First-principles data

| formula | case | theory | remark | C_Q (e²qQ/h) of ¹⁷O [MHz] | asymmetry parameter η of the electric field gradient tensor |
|---|---|---|---|---|---|
| a-InGaZnO4 obtained at a quenching rate of 270 K ps⁻¹ | O atom (of a hydroxyl; neighbours In at 2.18 Å (which has 5 O), In at 2.20 Å (5 O), Zn at 2.45 Å (4 O); H at 0.990 Å; 0.99 Å from the defect) at an O vacancy holding two H (charge +2; as one H on metal and a hydroxyl; the missing O was bonded to 2 In and 2 Ga; nearest metals Ga at 1.8 Å, In at 2.0 Å, Ga at 2.4 Å, In at 2.6 Å and In at 3.7 Å) | LAK on r2SCAN geometries | such values missed their lab check; a learned potential made the glass | -5.35 | 0.23 |